First-principles data

According to r²SCAN+rVV10 with HSE06 band edges, S on Sb's site in Ca2Sb2S5 (P21/c) (site 4e at 0.38 0.66 0.95, in the growth that favours it most) has a defect formation energy E^f for a mid-gap Fermi level of 1.13 eV.
According to HSE, the (111) surface of BiCuO2 (C2/m) (ending in O over O and Bi2Cu2, from the bulk band edges) has an ionisation energy of 5.36 eV.